Task: estimate the r2SCAN result for the (110) surface of Ta5GeB2 (I4/mcm).
Answer: surface energy 3.14 J/m²